Calculated properties

rock-salt zirconium monophosphide; LDA; N(E) within ~0.4 eV of E_F 0.446 states/eV per atom
trigonal CPb3 (space group P3m1); GAM; N(E) within ~0.4 eV of E_F 0.419 states/eV per atom
tetragonal Co6LuScTi4 (space group I4/mmm), 7.5 GPa; LDA (VWN); N(E) within ~0.4 eV of E_F 1.060 states/eV per atom; maximum local spin moment 0.000 μB
hexagonal CN5Nb6 (space group P-6m2); vdW-DF-cx; N(E) within ~0.4 eV of E_F 0.298 states/eV per atom
orthorhombic LaMnSi3 (space group Fmm2); BLYP; N(E) within ~0.4 eV of E_F 0.681 states/eV per atom
tetragonal Fe3ScTaTi (space group I4/mmm); EV93; N(E) within ~0.4 eV of E_F 0.575 states/eV per atom
tetragonal FeTe4Zn3 (space group P-42m); GGA-PBEsol; N(E) within ~0.4 eV of E_F 0.380 states/eV per atom; modulus of rigidity (Hill average) 21.08 GPa; polycrystalline Young's modulus (Hill) 55.48 GPa; C11 68.58 GPa; C12 41.79 GPa; C13 41.31 GPa
tetragonal RuTa2V2W (space group P4mm); HSE; N(E) within ~0.4 eV of E_F 0.501 states/eV per atom; maximum zone-centre phonon frequency ω_max of the modelled cell 323.7 cm-1; energy relative to the composition-weighted average of Ta4WRu and V4WRu in their P4/mmm forms 26.99 meV/atom
monoclinic SSbSc2 (space group C2/m); r²SCAN; N(E) within ~0.4 eV of E_F 0.451 states/eV per atom; maximum zone-centre phonon frequency ω_max of the modelled cell 293.9 cm-1
orthorhombic AlCo2NiPtSi (space group I2_12_12_1), -1% equibiaxial strain in (100); AM05; N(E) within ~0.4 eV of E_F 0.997 states/eV per atom
tetragonal ordered Ta4Al0.5Ga0.5Ge (space group P422), -2.4% equibiaxial strain in (001); LDA; N(E) within ~0.4 eV of E_F 0.568 states/eV per atom
Pt4Al (space group I4/m); SG4; N(E) within ~0.4 eV of E_F 0.907 states/eV per atom; maximum zone-centre phonon frequency ω_max of the modelled cell 241.7 cm-1
orthorhombic NbRuTa (space group Fmm2); HISS; N(E) within ~0.4 eV of E_F 0.518 states/eV per atom; maximum zone-centre phonon frequency ω_max of the modelled cell 272.9 cm-1; energy relative to the composition-weighted average of Ta2Ru and Nb2Ru in their I4/mmm forms -4.948 meV/atom
rhombohedral Mo3Ni2V3 (space group R32); GGA-PBEsol; N(E) within ~0.4 eV of E_F 1.249 states/eV per atom; degree of spin polarisation around E_F 0.80 %; modulus of rigidity (Hill average) 107.3 GPa; polycrystalline Young's modulus (Hill) 280.5 GPa; maximum zone-centre phonon frequency ω_max of the modelled cell 312.1 cm-1; maximum local spin moment 0.070 μB
trigonal HfMo4Se9Te (space group P3m1); r²SCAN+rVV10; N(E) within ~0.4 eV of E_F 0.567 states/eV per atom
tetragonal Fe2NiTi3 (space group P4/mmm); vdW-DF2; N(E) within ~0.4 eV of E_F 0.990 states/eV per atom